Calculated properties

crystal, space group, case, theory, remark, result
Al4Ca, I4/mmm, "Ca_{i} center, two Ca atoms sharing one Ca site, pair axis roughly ∥ ⟨001⟩", r2SCAN + dilute-defect thermodynamics, not checked against measurements, "effective formation energy at 300 °C in the stoichiometric crystal 3.89 eV; apparent defect formation energy at 300 °C, 0.2 at.% excess Al 4.66 eV; apparent defect formation energy at 300 °C, 0.2 at.% excess Ca 1.61 eV"
Al2La, Fd-3m, "Al_{i} center, non-split, open-site interstitial, lowest E_f of those found", RPBE + dilute-defect thermodynamics, not checked against measurements, "effective formation energy at 300 °C in the stoichiometric crystal 2.84 eV; apparent defect formation energy at 300 °C, 0.2 at.% excess Al 2.32 eV; apparent defect formation energy at 300 °C, 0.2 at.% excess La 3.42 eV"